First-principles data

formula, symmetry, functional, electron effective mass [m_e]
CaSbAsO6, P312, OFR2, 0.41
CsBrCl2, P63/mmc, PBEsol, 1.49
ordered Sr0.5Ca0.5O, R-3m, MN15-L, 0.52
HgBiOTe, C2, TASK, 0.35